{"formula": "Pt4LaSi", "sg": "Cmcm", "xc": "DFT-r2SCAN", "ε_2 at 3 eV excluding the intraband (Drude) term": 14, "ε_2 at 5 eV excluding the intraband (Drude) term": 8.8}